Computed values

K4Na2Li2Te3Se (Fmm2) / r²SCAN+D4 (remark: doubtful: it includes the strain energy of another functional's geometry) / energy of mixing from K2NaLiTe2 and K2NaLiSe2 in the P-4m2 structure 8.238 meV/atom
ordered KNa₀.₅Li₀.₅Te₀.₅Se₀.₅ (I2₁2₁2₁, #24) / r²SCAN+D4 (remark: doubtful: it includes the strain energy of another functional's geometry) / energy of mixing from K2NaLiTe2 and K2NaLiSe2 in the P-4m2 structure 11.96 meV/atom